Compound & System & Method & Remark & Ni 2p3/2 binding energy shift relative to the substrate peak [eV] & Initial-state Ni 2p3/2 chemical shift referenced to the substrate signal [eV] & Final-state term of ΔEB(Ni 2p3/2) relative to the substrate peak [eV] \\
\hline
pristine (010) facet of Pnma NiSi (smallest lattice constant b) & surface Ni atom (bonded to 5 Si, and to 2 Si of the adsorbate; 0.3 Å above the adsorbate-free surface's top heavy atom) beside intact adsorbed Si2H6, at a coverage of 0.89/nm² & r2SCAN ΔSCF on r2SCAN+rVV10 geometries & its lab check passed, but had no case like this; the thin slab distorts; the surface is metastable, as it has a lower form; at best metastable, as a reacted form is lower & -0.25 & -0.07 & -0.18 \\